Computed values

LDA predicts that substitutional As on the Fe site in rhombohedral bismuth ferrite (1 in 8) has a net spin magnetic moment per cell of 4.968 μB and a largest atomic spin magnetic moment of 3.577 μB.
r²SCAN predicts that neutral As on the In site (site 5 of 6) in In6N4PAs (P3m1, #156) (36-atom cell) (remark: doubtful) has a net spin magnetic moment per cell of 0.315 μB and a largest atomic spin magnetic moment of 0.051 μB.